Ta<sub>24</sub>NbW<sub>7</sub> (space group Fm-3m) was studied in DFT (r2SCAN), where its magnetic moment per atom equals 0.00 μ_B/atom.

monoclinic Li<sub>2</sub>SnO<sub>3</sub> (space group C2/c) was studied in DFT (r2SCAN), where its magnetic moment per atom equals 0.00 μ_B/atom.

Within DFT (r2SCAN), a (100)-oriented surface of MgTi<sub>3</sub>C (space group Pm-3m) is found to have an E<sub>surf</sub> of 1.93 J/m^2.

Within DFT-PBEsol, ZnGaAsS (space group R3m) is found to have a modulus of elasticity in shear of 39 GPa and a tensile modulus of 99 GPa.